Simulation summary

Formula & Symmetry & Case & Method & Remark & Result \\
\hline
Sr$_4$PSbCl$_2$ & P2/m & - & PET-MAD-S 1.6 (machine-learned potential) & - & volume 32.5 A^3/atom \\
Ti$_2$NbSi$_2$ & P4/mbm & neutral V$_{Nb}$ defect, 30-atom cell, from the pure elements & LDA & doubtful: it includes the strain energy of another functional's geometry & formation energy 3.69 eV \\
Mg3Cd2ZnTe6 & P-4m2 & neutral Zn-on-Mg antisite (site 2 of 2), 48-atom cell, from the pure elements & HSE06 & doubtful: it includes the strain energy of another functional's geometry & formation energy 0.88 eV \\
In$_4$Ga$_4$Se$_5$Te$_3$ & Pm & - & HSE06+D3(BJ) & - & calculated max. energy gap near E$_F$ 1.089 eV; calculated energy gap between occupied and unoccupied states 1.089 eV \\